With r2SCAN, we obtain for La3Co2Al3 (space group Cmcm) a net moment of 0.26 μB per atom.
Calculations on Co12Si18C (space group P31m) (no spin) with r2SCAN yield an energy of formation of -0.22 eV per atom.
Calculations on a Si atom occupying a P lattice site in monoclinic zinc diphosphide with r2SCAN, against HSE06's band edges yield a defect's deepest level, from the nearer band edge of 0.52 eV and a dopant acceptor level above the valence-band top of 0.93 eV.
With r2SCANh, we obtain for Y27AsN26 (space group Fm-3m) an energy of formation of -1.91 eV per atom.
With r2SCAN+rVV10, we obtain for monoclinic Sb4O5Br2 (space group P2_1/c) an energy of formation of -1.30 eV per atom.
With HSE06, we obtain for triclinic Sr3Ga2O6 (space group P1) a calculated band gap of 4.52 eV.
Calculations on ZnN2H4Te (space group P21) with r2SCAN+D4 yield a density of 3.62 g/cm³ and an energy above competing phases of 135 meV/atom.
With HSE06, we obtain for hexagonal SrCaP2 (space group P-62m) a calculated least direct gap of 1.82 eV and a calculated band gap with spin-orbit coupling of 1.11 eV.